{"compound": "Cd-substituted BAs (F-43m, B-site dopant fraction 3.12%, dopant concentration 1.1×10²¹ cm⁻³)", "system": "without spin-orbit coupling, periodic arrangement of neutral dopant atoms, undoped bulk r2SCAN cell dimensions", "method": "HSE06 on r²SCAN geometries", "remark": "not checked against measurements; its carriers are neither clearly free nor bound", "change in CBM energy due to doping, with the host atom cores as reference [eV]": 0.059, "Bloch character retained by the conduction band edge [%]": 94, "CBM weight on Cd [%]": 1.9}
{"compound": "cubic BN (F-43m) with C on 3.12% of the B sites (2.7×10²¹ cm⁻³)", "system": "periodic array of neutral dopants, at the undoped r2SCAN lattice, site symmetry 3m, no spin-orbit coupling", "method": "HSE06 on r²SCAN geometries", "remark": "not checked against measurements", "change in CBM energy due to doping, with the host atom cores as reference [eV]": 0.021, "Bloch character retained by the conduction band edge [%]": 90, "CBM weight on C [%]": 6.1, "CBM exchange splitting ΔEex (minority − majority) [eV]": -0.252}
{"compound": "2H-WS2 (P63/mmc) with C on 2.08% of the S sites (7.7×10²⁰ cm⁻³)", "system": "bulk layered crystal, periodic array of neutral dopants, at the undoped r2SCAN+rVV10 lattice, no spin-orbit coupling", "method": "TASK on r²SCAN+rVV10 geometries", "remark": "not checked against measurements", "change in CBM energy due to doping, with the host atom cores as reference [eV]": 0.072, "Bloch character retained by the conduction band edge [%]": 91, "CBM weight on C [%]": 0.4}